According to r2SCAN, a Cr dopant on a Ga site in β-gallium sesquioxide (space group C2/m, #12) (6-fold O-coordinated Ga site, mean distance 2.00 Å, total magnetic moment 1 μB for q = +2 and 2 μB for q = +1, metastable configuration for q = +2) (remark: may be a broken-symmetry spin state; one charge would lose its carrier to a band; the host also self-traps holes; such energies were too low in their lab check) has a vertical photoionization energy (hole release from charge +2) of 0.47 eV.